DFT results

In1 Pt1 Rh2 (I4/mmm), (1 0 0) slab, 6.0 Å thick film by HSE -> density of electronic states g(E) within roughly 0.2 eV on either side of the Fermi level 0.660 states/eV per atom
ordered TiIn0.5Al0.5 (P4/mmm) by HSE (remark: doubtful: it includes the strain energy of another functional's geometry) -> formation energy -0.35 eV per atom
Mg3 Sr4 (I4/mmm), (1 1 0) slab, 8.6 Å thick film by r²SCAN -> vacuum work function 2.69 eV
BaCuMnSe3 (Cmcm) by PBEsol+DMFT -> largest lasting magnetic moment of any d shell in the paramagnetic regime 4.042 Bohr magnetons, maximum equal-time d-shell moment 4.145 Bohr magnetons
S10 Sn4 Zr1, sulfur-site phosphorus (site 2 of 5) in a sheet, 1 out of 20 by HISS (remark: doubtful) -> electron affinity 5.74 eV
Ni1 Pd1 Rh1 Zr1 (Pmmm), rhodium-site iron, 1 out of 8 by r²SCAN -> density of electronic states g(E) within roughly 0.4 eV on either side of the Fermi level 0.537 states/eV per atom, spin polarisation in the vicinity of the Fermi level -34.56 %, maximum local spin moment 2.870 Bohr magnetons
Ag8 Sc1 Zn4 (C2/m), neutral zinc on the silver site (14-fold site), supercell of 26 atoms by r²SCAN -> density of electronic states g(E) within roughly 0.4 eV on either side of the Fermi level 0.413 states/eV per atom
Ti3AlC (Pm-3m), As substituting for Al, 25% As by PBEsol+SOC -> density of electronic states g(E) within roughly 0.4 eV on either side of the Fermi level 0.704 states/eV per atom
Fe1 Ta2 V1 (Fm-3m), (1 1 0) slab, 8.7 Å thick film by HISS -> density of electronic states g(E) within roughly 0.2 eV on either side of the Fermi level 0.558 states/eV per atom
ordered Sc2S2.5Se0.5 (C2/m) by r²SCAN -> formation energy -2.10 eV per atom
Ga3 Ti4 V1 (I4/mcm) by r²SCAN (remark: doubtful) -> density of electronic states g(E) within roughly 0.4 eV on either side of the Fermi level 0.695 states/eV per atom, spin polarisation in the vicinity of the Fermi level -0.64 %, maximum local spin moment 0.839 Bohr magnetons
Br1 I2 Nb1 O1 (C2/m) by r2SCAN+rVV10 -> length of lattice vector a 14.07 Å, cell parameter along the b axis 3.847 Å, c lattice constant 12.17 Å
Al1 Pd12 Sc3 (P4/mmm), neutral aluminum on the palladium site (site 1 of 5), supercell size: 32 atoms, reference: pure elements by GGA-PBEsol -> formation energy -0.95 eV
Ca2Cu4GeAs3 (P-4m2) by SCAN+rVV10 -> density of electronic states g(E) within roughly 0.4 eV on either side of the Fermi level 0.275 states/eV per atom
Hf1 Po1 (P63/mmc), (11-20) slab, 3.7 Å thick film by GGA-PBEsol -> vacuum work function 3.68 eV
ordered YTe0.5S0.5 (R3m), (11-20) slab, 9.9 Å thick film by r²SCAN -> density of electronic states g(E) within roughly 0.2 eV on either side of the Fermi level 0.634 states/eV per atom
Ni2TlSe2 (I4/mmm), (101) surface, 3.7 Å film by GGA-PBEsol -> density of electronic states g(E) within roughly 0.2 eV on either side of the Fermi level 0.782 states/eV per atom
Bi2 Cl1 S2 Sc1 Se2 (Cm) by r²SCAN (remark: doubtful: it includes the strain energy of another functional's geometry) -> formation energy -1.07 eV per atom
L12 TiIr3 by vdW-DF-cx -> density of electronic states g(E) within roughly 0.4 eV on either side of the Fermi level 0.723 states/eV per atom
beta-B3Si, boron-site germanium (site 4 of 4), 1 out of 24 by r²SCAN -> length of lattice vector a 8.443 Å, cell parameter along the b axis 12.71 Å, c lattice constant 6.276 Å, doped-site bond distance d_avg, averaged over the 6 nearest neighbours 2.107 Å, volumetric strain based on volume per atom 3.360 %
Ge1 Pd2 (I4/mmm), (1 0 1) slab, 13.3 Å thick film by MGGAC -> density of electronic states g(E) within roughly 0.2 eV on either side of the Fermi level 0.286 states/eV per atom
Nb4 W5 (I4/mmm) by r²SCAN -> density of electronic states g(E) within roughly 0.2 eV on either side of the Fermi level 0.573 states/eV per atom
Au2 Nb1 (P6/mmm), gold-site titanium, 1 out of 18 by vdW-DF-C09 (remark: doubtful: it includes the strain energy of another functional's geometry) -> substitutional energy 0.41 eV
Al3 Ca4 Si1 (Pmm2), silicon-site gallium, 1 out of 4 by PET-OMat-S (machine-learned potential) -> substitutional energy 0.23 eV
Pd5SnSe (P4/mmm), Pb substituting for Sn, 1 in 4 by r²SCAN -> substitutional energy 0.78 eV
Ag3 Bi1 Cd2 O6 (C2/m), oxygen-site arsenic (site 2 of 2), 1 out of 18 by optPBE-vdW (remark: doubtful: the average over energy may be far from the value at the Fermi level itself, and can even change the other way) -> density of electronic states g(E) within roughly 0.4 eV on either side of the Fermi level 0.174 states/eV per atom
CaCu2Al (R3m), (11-20) surface, 8.3 Å film by r²SCAN -> γ_surf 1.21 J/m^2
Co2 Sn3 Y3 (C2/m), (0 1 0) slab, 8.6 Å thick film by HSE12s -> calculated energy band gap 0.00 eV
Ir1 O8 Ti2 W1 (Cmm2), neutral titanium vacancy (site 2 of 2), supercell size: 24 atoms, reference: pure elements by HSE (remark: doubtful: it includes the strain energy of another functional's geometry) -> formation energy 8.85 eV
Ir3 Y2 Zn1 (R-3m), neutral iridium on the yttrium site, supercell of 24 atoms by MGGAC -> density of electronic states g(E) within roughly 0.4 eV on either side of the Fermi level 0.725 states/eV per atom
C2 Si1 Ti1 (Pmc21), (0 1 0) slab, 11.9 Å thick film by HSE -> calculated energy band gap 0.95 eV
ordered Hf0.875Zr0.125N (P-1), nitrogen-site carbon (site 3 of 4), 1 out of 16 by GGA-PBEsol -> substitutional energy 1.38 eV